When AuCu5Ga2 (space group I4/mmm) is calculated with optPBE-vdW, the density of states within about 0.4 eV of the Fermi level is 0.300 states/eV per atom.
We ran WC on the (11-20) surface of Zn2STe (space group R3m) (4.0 Å film) and found that its electron affinity is 2.89 eV.
When Ti4MnIr (space group P4/mmm) is calculated with r2SCAN, the density of states within about 0.4 eV of the Fermi level is 1.020 states/eV per atom, the spin polarisation near the Fermi level is -24.30 % and the largest spin moment on one atom is 1.625 μB.
We ran r2SCAN on iron substituting for manganese (Fe_Mn) in cubic GaCoRhMn (space group F-43m, no. 216) (1-in-8 replacement) and found that its density of states within about 0.4 eV of the Fermi level is 0.601 states/eV per atom, its spin polarisation near the Fermi level is -2.09 %, its net spin moment of the cell is 36.79 μB and its largest spin moment on one atom is 3.514 μB.
When the (100) monoclinic AgYS2 surface (space group P2/m, no. 10) (19.4 Å thick film) is calculated with PBEsol, the ionization energy is 5.11 eV.
We ran optB88-vdW on the (001) surface of FePdSb4 (space group P21/c) (6.4 Å film) and found that its work function is 4.48 eV.
When the (100) surface of SrMg2O3 (space group Immm) (8.3 Å film) is calculated with rigid-ion Morse (force field), the surface energy is 1.33 J/m².
We ran PBEsol on the (010) orthorhombic SnGa2AuSr surface (space group Imm2, no. 44) (9.3 Å thick film) (remark: doubtful) and found that its density of states within about 0.2 eV of the Fermi level is 0.461 states/eV per atom.